Calculated properties

compound; space group; functional; cell volume per atom [Å3/atom]
tetragonal GeSi2C2Sn; I-4m2; AM05; 15.4